Computed values

At the r²SCAN level, an H atom (neighbours In at 1.87 Å (which has 4 O), Zn at 2.18 Å (3 O), In at 2.30 Å (5 O); nearest O at 2.73 and 2.73 Å) at an O vacancy holding one H (charge +1; as H on metal; the missing O was bonded to 3 In and 1 Zn; nearest metals In at 2.0 Å, In at 2.2 Å, Zn at 2.3 Å, In at 2.4 Å and Zn at 3.2 Å) in amorphous multicomponent oxide with In, Ga and Zn cations in a mole ratio of 4:1:1 (remark: such values missed their lab check, which had only other elements; a learned potential made the glass) shows a quadrupole coupling C_Q of ²H of 0.036 MHz and a field-gradient asymmetry η of 0.36.